crystal & space group & theory & result \\
\hline
Y3Ag2In4 & C2/m & r2SCAN & plasma energy ħω_p 3.14 eV; root-mean-square Fermi velocity 4.24 ×10⁵ m/s; ρ0 × λ 23.0 ×10⁻¹⁶ Ω m²; plasma frequency along the direction where it is lowest 2.76 eV; maximum plasma energy ħω_p 3.46 eV; product of resistivity and electron mean free path along the most favourable axis 19.0 ×10⁻¹⁶ Ω m² \\
L21 Co2ZnGe & - & r2SCAN & plasma energy ħω_p 4.64 eV; root-mean-square Fermi velocity 5.28 ×10⁵ m/s; ρ0 × λ 12.8 ×10⁻¹⁶ Ω m² \\
HfTi2AgN & P4/mmm & r2SCAN & plasma energy ħω_p 2.64 eV; root-mean-square Fermi velocity 3.19 ×10⁵ m/s; ρ0 × λ 24.7 ×10⁻¹⁶ Ω m²; plasma frequency along the direction where it is lowest 2.16 eV; maximum plasma energy ħω_p 2.85 eV; product of resistivity and electron mean free path along the most favourable axis 20.8 ×10⁻¹⁶ Ω m² \\
Ba6SeS3Br2 & C2/m & r2SCAN+rVV10 & plasma energy ħω_p 3.22 eV; root-mean-square Fermi velocity 6.33 ×10⁵ m/s; ρ0 × λ 30.7 ×10⁻¹⁶ Ω m²; plasma frequency along the direction where it is lowest 3.05 eV; maximum plasma energy ħω_p 3.36 eV; product of resistivity and electron mean free path along the most favourable axis 28.6 ×10⁻¹⁶ Ω m² \\
Sc3RhGaAl2Si2 & Amm2 & r2SCAN & plasma energy ħω_p 2.81 eV; root-mean-square Fermi velocity 4.12 ×10⁵ m/s; ρ0 × λ 27.2 ×10⁻¹⁶ Ω m²; plasma frequency along the direction where it is lowest 2.77 eV; maximum plasma energy ħω_p 2.84 eV; product of resistivity and electron mean free path along the most favourable axis 23.2 ×10⁻¹⁶ Ω m² \\
La2RhAu3Ga4 & P-4m2 & r2SCAN & plasma energy ħω_p 4.08 eV; root-mean-square Fermi velocity 4.96 ×10⁵ m/s; ρ0 × λ 15.2 ×10⁻¹⁶ Ω m²; plasma frequency along the direction where it is lowest 1.88 eV; maximum plasma energy ħω_p 4.82 eV; product of resistivity and electron mean free path along the most favourable axis 10.9 ×10⁻¹⁶ Ω m² \\
Pr5Ga3 & I4/mcm & r2SCAN & plasma energy ħω_p 2.12 eV; root-mean-square Fermi velocity 2.56 ×10⁵ m/s; ρ0 × λ 30.9 ×10⁻¹⁶ Ω m²; plasma frequency along the direction where it is lowest 1.78 eV; maximum plasma energy ħω_p 2.68 eV; product of resistivity and electron mean free path along the most favourable axis 21.8 ×10⁻¹⁶ Ω m² \\
CuSbTe3 & P2_1/m & r2SCAN+rVV10 & plasma energy ħω_p 3.01 eV; root-mean-square Fermi velocity 5.29 ×10⁵ m/s; ρ0 × λ 30.3 ×10⁻¹⁶ Ω m²; plasma frequency along the direction where it is lowest 1.59 eV; maximum plasma energy ħω_p 3.56 eV; product of resistivity and electron mean free path along the most favourable axis 20.4 ×10⁻¹⁶ Ω m² \\
Rh4IrCu & C2/m & r2SCAN & plasma energy ħω_p 5.52 eV; root-mean-square Fermi velocity 3.29 ×10⁵ m/s; ρ0 × λ 5.99 ×10⁻¹⁶ Ω m²; plasma frequency along the direction where it is lowest 4.51 eV; maximum plasma energy ħω_p 6.49 eV; product of resistivity and electron mean free path along the most favourable axis 4.86 ×10⁻¹⁶ Ω m² \\
La2Sc2Pt2O & I4/mmm & r2SCAN & plasma energy ħω_p 3.52 eV; root-mean-square Fermi velocity 4.02 ×10⁵ m/s; ρ0 × λ 16.8 ×10⁻¹⁶ Ω m²; plasma frequency along the direction where it is lowest 3.34 eV; maximum plasma energy ħω_p 3.61 eV; product of resistivity and electron mean free path along the most favourable axis 16.6 ×10⁻¹⁶ Ω m² \\
MgPd2CuGa2 & P-3m1 & r2SCAN & plasma energy ħω_p 7.85 eV; root-mean-square Fermi velocity 11.0 ×10⁵ m/s; ρ0 × λ 8.93 ×10⁻¹⁶ Ω m²; plasma frequency along the direction where it is lowest 7.64 eV; maximum plasma energy ħω_p 7.96 eV; product of resistivity and electron mean free path along the most favourable axis 8.63 ×10⁻¹⁶ Ω m² \\
CaCuAl6 & P4/mmm & r2SCAN & plasma energy ħω_p 4.46 eV; root-mean-square Fermi velocity 8.90 ×10⁵ m/s; ρ0 × λ 23.2 ×10⁻¹⁶ Ω m²; plasma frequency along the direction where it is lowest 3.76 eV; maximum plasma energy ħω_p 4.77 eV; product of resistivity and electron mean free path along the most favourable axis 21.1 ×10⁻¹⁶ Ω m² \\
LaIr2GaP & P4/nmm & r2SCAN & plasma energy ħω_p 4.22 eV; root-mean-square Fermi velocity 4.65 ×10⁵ m/s; ρ0 × λ 13.4 ×10⁻¹⁶ Ω m²; plasma frequency along the direction where it is lowest 3.60 eV; maximum plasma energy ħω_p 4.51 eV; product of resistivity and electron mean free path along the most favourable axis 11.6 ×10⁻¹⁶ Ω m² \\
LaIrIn4Ga & P4/mmm & r2SCAN & plasma energy ħω_p 4.89 eV; root-mean-square Fermi velocity 8.09 ×10⁵ m/s; ρ0 × λ 17.4 ×10⁻¹⁶ Ω m²; plasma frequency along the direction where it is lowest 4.26 eV; maximum plasma energy ħω_p 5.17 eV; product of resistivity and electron mean free path along the most favourable axis 15.5 ×10⁻¹⁶ Ω m² \\
Mg5Rh4Au & P4/mmm & r2SCAN & plasma energy ħω_p 5.58 eV; root-mean-square Fermi velocity 6.90 ×10⁵ m/s; ρ0 × λ 11.3 ×10⁻¹⁶ Ω m²; plasma frequency along the direction where it is lowest 5.31 eV; maximum plasma energy ħω_p 5.70 eV; product of resistivity and electron mean free path along the most favourable axis 10.3 ×10⁻¹⁶ Ω m² \\
Mn3Ru3ZnP4 & P-6m2 & r2SCAN & plasma energy ħω_p 2.02 eV; root-mean-square Fermi velocity 1.92 ×10⁵ m/s; ρ0 × λ 28.2 ×10⁻¹⁶ Ω m²; plasma frequency along the direction where it is lowest 1.82 eV; maximum plasma energy ħω_p 2.12 eV; product of resistivity and electron mean free path along the most favourable axis 26.6 ×10⁻¹⁶ Ω m² \\